{"compound": "Ge(100) (2×1) reconstructed surface with every dimer atom capped by one H", "system": "reaction Ge-H* + HfCl4 → Ge-Cl* + HfHCl3, 1.28 nm² cell, gas at 10 Pa", "method": "transition-state theory on r2SCAN+rVV10", "remark": "this method missed its lab check on sticking probabilities", "Arrhenius activation energy of the reaction from the adsorbed state at 250 °C [eV]": 1.22, "log10(ν / s⁻¹) of the reaction out of the adsorbed state at 250 °C": 12.2, "log10 of the forward rate constant from the adsorbed state (s⁻¹) at 250 °C": 0.4, "log10 of the backward rate constant (s⁻¹) at 250 °C": 11.0, "log10 of the reaction probability per surface collision at 250 °C": -12.0}